Ni-rich antiphase boundary on (1 1 1) with displacement vector 1/2[1 0 0] in fluorite NiSi2; DFT (r2SCAN); r_max of the interstitial voids (to the nearest nucleus): 2.33 Å